{"formula": "Cd3Zn4Se7", "sg": "R3", "case": "neutral Zn vacancy (site 2 of 2), 42-atom cell, from the pure elements", "xc": "AM05", "remark": "doubtful: it includes the strain energy of another functional's geometry", "ΔEf [eV]": 3.17}
{"formula": "tetragonal silver copper indium telluride (AgCuIn2Te4)", "sg": "I-42m, no. 121", "xc": "DFT-r2SCAN", "cell volume per atom [Å3/atom]": 32.1}
{"formula": "orthorhombic C2 Hf1 N2 Zr3", "sg": "Pmm2, no. 25", "case": "niobium on the zirconium site (Nb_Zr) (site 3 of 3), substituted fraction x = 1/12", "xc": "DFT-r2SCAN", "substitutional energy [eV]": 1.08}
{"formula": "YbPd2Pt", "sg": "P4/mmm", "xc": "DFT-HSE06", "electronic density of states near the Fermi level (within about 0.4 eV) [states/eV per atom]": 2.464, "energy of mixing ΔE_mix (reference states: YbPt3 and YbPd3, both in space group Pm-3m) [meV per atom]": 1.324}